DFT results

Task: estimate the LDA result for SnTe (tin monotelluride) [Pnma, orthorhombic] (-3% biaxial strain in the (100) plane, other dimensions held).
Answer: DOS near E_F (about ±0.2 eV) 0.082 states/eV per atom

Task: estimate the MS-PBEl result for IrPt4 [I4/m, tetragonal] (+2% uniaxial strain along [110]).
Answer: DOS near E_F (about ±0.2 eV) 1.454 states/eV per atom, strain-induced change in total energy 4.420 meV per atom and uniaxial stress (tension positive) 4.487 GPa

Q: What does optB86b-vdW give for PbPtO4 [Cmmm]?
A: The DOS near E_F (about ±0.2 eV) is 0.241 states/eV per atom.

Task: estimate the LDA result for ScTiP2 [R-3m, rhombohedral].
Answer: DOS near E_F (about ±0.2 eV) 0.532 states/eV per atom and mean Fermi velocity ⟨v_F⟩ 4.198 10⁵ m/s

Q: What does PBEsol give for PtPdNi2Si2 [P4mm, tetragonal]?
A: The DOS near E_F (about ±0.2 eV) is 0.151 states/eV per atom, the shear modulus (VRH average) is 74.90 GPa, the Young's modulus (Voigt–Reuss–Hill average) is 202.0 GPa, the single-crystal elastic constant C11 is 278.4 GPa, the single-crystal elastic constant C12 is 198.0 GPa and the single-crystal elastic constant C13 is 168.5 GPa.

Q: What does HSE06 give for WRh2Al [I4/mmm, tetragonal]?
A: The DOS near E_F (about ±0.2 eV) is 0.739 states/eV per atom and the mean Fermi velocity ⟨v_F⟩ is 3.342 10⁵ m/s.

Q: What does PBEsol give for Cd4HgO5 [I4/m]?
A: The DOS near E_F (about ±0.2 eV) is 0.165 states/eV per atom, the shear modulus (VRH average) is 39.88 GPa, the Young's modulus (Voigt–Reuss–Hill average) is 109.5 GPa, the single-crystal elastic constant C11 is 190.3 GPa, the single-crystal elastic constant C12 is 117.0 GPa and the single-crystal elastic constant C13 is 116.3 GPa.

Q: What does HSE06 give for IrAuIn2 [Pmmm, orthorhombic]?
A: The DOS near E_F (about ±0.2 eV) is 0.285 states/eV per atom and the mean Fermi velocity ⟨v_F⟩ is 9.253 10⁵ m/s.

Task: estimate the WC result for Ni2AuCd [P4/mmm] (-1% uniaxial strain along [100]).
Answer: DOS near E_F (about ±0.2 eV) 1.072 states/eV per atom and mean Fermi velocity ⟨v_F⟩ 2.712 10⁵ m/s

Task: estimate the r2SCAN result for Co2C (dicobalt carbide) [Pnnm, orthorhombic] (-2.25% biaxial strain in the (001) plane).
Answer: DOS near E_F (about ±0.2 eV) 0.840 states/eV per atom, strain-induced change in total energy 13.39 meV per atom and mean in-plane normal stress in the tension-positive convention -11.12 GPa

Task: estimate the SG4 result for Zr3TaN [Pm-3m].
Answer: DOS near E_F (about ±0.2 eV) 0.611 states/eV per atom

Task: estimate the r2SCAN result for Nb3N [R-3c, rhombohedral].
Answer: DOS near E_F (about ±0.2 eV) 0.680 states/eV per atom

Q: What does OFR2 give for Ti2CO [R3m, rhombohedral]?
A: The DOS near E_F (about ±0.2 eV) is 0.200 states/eV per atom and the mean Fermi velocity ⟨v_F⟩ is 2.757 10⁵ m/s.

Q: What does rVV10 give for Pt2SSeTe2 [R3m]?
A: The DOS near E_F (about ±0.2 eV) is 0.631 states/eV per atom.

Task: estimate the MS-PBEl result for RuPt [P4/nmm, tetragonal].
Answer: DOS near E_F (about ±0.2 eV) 0.829 states/eV per atom and mean Fermi velocity ⟨v_F⟩ 5.539 10⁵ m/s

Task: estimate the AM05 result for TiIrCu [Cmcm].
Answer: DOS near E_F (about ±0.2 eV) 0.404 states/eV per atom

Q: What does WC give for Ga2Al2AsBi3 [P3m1, trigonal] (on the lattice of Ga2Al2AsSb3)?
A: The DOS near E_F (about ±0.2 eV) is 0.072 states/eV per atom.

Task: estimate the HISS result for TaRh2 [Cmcm, orthorhombic] (-3.6% biaxial strain in the (010) plane).
Answer: DOS near E_F (about ±0.2 eV) 0.439 states/eV per atom, strain-induced change in total energy 56.55 meV per atom and mean in-plane normal stress in the tension-positive convention -16.76 GPa

Q: What does rMS-RPBEl give for LuTi2Ga4 [I4/mmm, tetragonal]?
A: The DOS near E_F (about ±0.2 eV) is 0.763 states/eV per atom.

Task: estimate the LDA result for Ti3VC2As2 [P3m1].
Answer: DOS near E_F (about ±0.2 eV) 0.556 states/eV per atom

Q: What does vdW-DF2 give for Nb3IrRu2 [P4/mmm, tetragonal]?
A: The DOS near E_F (about ±0.2 eV) is 1.005 states/eV per atom.

Task: estimate the PBEsol+D3(BJ) result for BaGeAs [P-6m2, hexagonal] (remark: doubtful).
Answer: DOS near E_F (about ±0.2 eV) 0.486 states/eV per atom and mean Fermi velocity ⟨v_F⟩ 6.143 10⁵ m/s

Task: estimate the r2SCAN result for La2Y2Pt2O [I4/mmm] (remark: doubtful: the average over energy may be far from the value at the Fermi level itself, and can even change the other way).
Answer: DOS near E_F (about ±0.2 eV) 0.676 states/eV per atom

Task: estimate the r2SCAN result for MgLu2Zn [P4/mmm].
Answer: DOS near E_F (about ±0.2 eV) 0.755 states/eV per atom, mean Fermi velocity ⟨v_F⟩ 3.386 10⁵ m/s, polarization-averaged intraband plasma energy 4.005 eV, ħω_p,ab 3.855 eV, c-axis unscreened plasma energy 4.288 eV and directionally averaged resistivity–mean free path product 13.75 10⁻¹⁶ Ω m²

Q: What does r2SCAN give for TiPt2Se3Te3 [P3m1]?
A: The DOS near E_F (about ±0.2 eV) is 0.258 states/eV per atom.

Task: estimate the LDA result for CaIrSn [P4/nmm].
Answer: DOS near E_F (about ±0.2 eV) 0.491 states/eV per atom

Q: What does PBEsol give for ZrVN [P3m1, trigonal]?
A: The DOS near E_F (about ±0.2 eV) is 0.598 states/eV per atom, the mean Fermi velocity ⟨v_F⟩ is 2.047 10⁵ m/s, the shear modulus (VRH average) is 83.57 GPa, the Young's modulus (Voigt–Reuss–Hill average) is 219.8 GPa, the single-crystal elastic constant C11 is 360.9 GPa and the single-crystal elastic constant C12 is 109.5 GPa.

Task: estimate the LDA result for AgLa [Pm-3m, cubic] (on the lattice of MgLa).
Answer: DOS near E_F (about ±0.2 eV) 1.100 states/eV per atom and mean Fermi velocity ⟨v_F⟩ 4.341 10⁵ m/s

Task: estimate the r2SCAN result for BaLaTe2 [P4/mmm].
Answer: DOS near E_F (about ±0.2 eV) 0.463 states/eV per atom and mean Fermi velocity ⟨v_F⟩ 5.805 10⁵ m/s

Task: estimate the r2SCAN result for Y2S [P4/nmm].
Answer: DOS near E_F (about ±0.2 eV) 0.687 states/eV per atom, polarization-averaged intraband plasma energy 2.729 eV, ħω_p,ab 2.717 eV, c-axis unscreened plasma energy 2.754 eV, directionally averaged resistivity–mean free path product 26.92 10⁻¹⁶ Ω m² and in-plane ρ_0 × λ (⊥ c) 27.39 10⁻¹⁶ Ω m²

Q: What does HSE06 give for PtRhCu2 [Cmmm, orthorhombic]?
A: The DOS near E_F (about ±0.2 eV) is 0.762 states/eV per atom and the mean Fermi velocity ⟨v_F⟩ is 4.348 10⁵ m/s.

Q: What does mBEEF give for VPd2 [Immm, orthorhombic] (-0.8% uniaxial strain along [001])?
A: The DOS near E_F (about ±0.2 eV) is 0.801 states/eV per atom, the mean Fermi velocity ⟨v_F⟩ is 4.109 10⁵ m/s, the strain-induced change in total energy is 0.990 meV per atom and the uniaxial stress (tension positive) is -1.497 GPa.